Calculated properties

G0W0 from r2SCAN + r2SCAN relaxation energies run on orthorhombic Si2CN4 in Aea2, interstitial Pd (Pd_i) (remark: a lower state may be missing; less sure for a partly filled d or f shell; a charge may not be stable; the host's gap may be too narrow; not converged with the cell's size; not checked against measurements) finished: trap level Et − Ev (0/−) = 4.76 eV, trap level Et − Ev (−/2−) = 4.73 eV